zinc silicate-II; SOGGA; calculated largest energy gap near the Fermi level 2.704 eV; calculated energy of the lowest unoccupied state relative to the highest occupied state 2.704 eV; vs lab value: Zn2SiO4 (willemite, R-3): band gap = 5.4 eV
SrHOI (C2/m); HSE03; calculated largest energy gap near the Fermi level 4.861 eV; calculated energy of the lowest unoccupied state relative to the highest occupied state 4.861 eV
CN (Pnnm, orthorhombic); HISS; calculated largest energy gap near the Fermi level 6.124 eV; calculated energy of the lowest unoccupied state relative to the highest occupied state 6.124 eV
CaMn<sub>2</sub>NAs (Cmcm, orthorhombic), neutral point defect Ca<sub>i</sub>, 30-atom simulation cell; MS0; calculated largest energy gap near the Fermi level 0.296 eV; calculated energy of the lowest unoccupied state relative to the highest occupied state 0.016 eV
GaAlSe2, Bi substituting for Se (next to 3 Ga) in a sheet, 12.5% Bi; PBEsol; calculated largest energy gap near the Fermi level 0.792 eV; calculated energy of the lowest unoccupied state relative to the highest occupied state 0.000 eV
Ga<sub>5</sub>P<sub>4</sub>Sb (Cm, monoclinic), neutral point defect Ga<sub>i</sub>, 30-atom simulation cell; HSE06; calculated largest energy gap near the Fermi level 1.353 eV; calculated energy of the lowest unoccupied state relative to the highest occupied state 0.000 eV
GaAl<sub>2</sub>P<sub>2</sub>Sb (Cm, monoclinic), neutral point defect P<sub>Sb</sub>, 54-atom simulation cell; HSE06; calculated largest energy gap near the Fermi level 1.632 eV; calculated energy of the lowest unoccupied state relative to the highest occupied state 1.632 eV
Mg3Nb6O11 (P-3m1); PBE0-1/3; calculated largest energy gap near the Fermi level 2.623 eV; calculated energy of the lowest unoccupied state relative to the highest occupied state 2.623 eV
corundum-type In2O3 (R-3c), Ir substituting for In, 1 in 12; PBEsol (remark: doubtful); calculated largest energy gap near the Fermi level 1.285 eV; vs lab value: undoped In2O3 (corundum type, R-3c): band gap = 3.0 eV (approximate)
RbLaSe<sub>2</sub> (R-3m, rhombohedral), point defect Br<sub>Se</sub>, 12.5% Br-doped; WC; calculated largest energy gap near the Fermi level 2.077 eV; calculated energy of the lowest unoccupied state relative to the highest occupied state 0.000 eV
BiSbOS2 (Cmme); HSE06+D3(BJ); calculated largest energy gap near the Fermi level 0.402 eV; calculated energy of the lowest unoccupied state relative to the highest occupied state 0.402 eV
Fe4OF7 (Imm2), Ru substituting for Fe (site 1 of 3), 1 in 12; HSE06; calculated largest energy gap near the Fermi level 0.797 eV; calculated energy of the lowest unoccupied state relative to the highest occupied state 0.797 eV; cell spin magnetic moment 7 μ_B; max. atomic spin moment m<sub>s</sub> 3.835 μ_B
Sc2In3GaN6 (C2/m), neutral In-on-Sc antisite, 36-atom cell; DD-PBE0 (remark: doubtful: the cells may differ in a second way, such as a distortion that only some of them made, so their differences needn't come from the stated change); calculated largest energy gap near the Fermi level 1.294 eV; calculated energy of the lowest unoccupied state relative to the highest occupied state 1.294 eV
Ga4AlP3As2 (R3m), In substituting for Ga (site 1 of 4), 1 in 16; r²SCAN+D4; calculated largest energy gap near the Fermi level 1.536 eV; calculated energy of the lowest unoccupied state relative to the highest occupied state 1.536 eV
Cd<sub>2</sub>SnO<sub>4</sub> (cadmium orthostannate) (Pbam, orthorhombic); LDA; calculated largest energy gap near the Fermi level 0.492 eV; calculated energy of the lowest unoccupied state relative to the highest occupied state 0.492 eV
MgCd<sub>5</sub>Te<sub>6</sub> (R3, rhombohedral); DD-r²SCANH; calculated largest energy gap near the Fermi level 2.226 eV; calculated energy of the lowest unoccupied state relative to the highest occupied state 2.226 eV